Computed values

| crystal | symmetry | functional | elastic constant C44 [GPa] | Poisson's ratio νH in the Hill approximation | estimated Vickers hardness (empirical correlation) [GPa] | longitudinal sound speed in the polycrystalline material [km/s] | aggregate shear-wave velocity VS [km/s] | Debye temperature from elastic constants [K] |
|---|---|---|---|---|---|---|---|---|
| rhombohedral ordered Sn₀.₃Ge₀.₆Si₀.₁ | #160 | PET-OMat-S (machine-learned potential) | 28.46 | 0.240 | 4.763 | 4.287 | 2.508 | 275.5 |